First-principles data

- La3Al2I4 [P3m1]: DFT-r2SCAN shear modulus of elasticity 11 GPa, Young's modulus (Y) 27 GPa
- Sc3Te4 [R3m]: r2SCAN+rVV10 shear modulus of elasticity 18 GPa, Young's modulus (Y) 46 GPa
- AgBe2AlO4 [R-3m]: DFT-r2SCAN shear modulus of elasticity 92 GPa, Young's modulus (Y) 238 GPa
- PdSn2O6 [P42/mnm]: DFT-r2SCAN shear modulus of elasticity 93.6 GPa, Young's modulus (Y) 245 GPa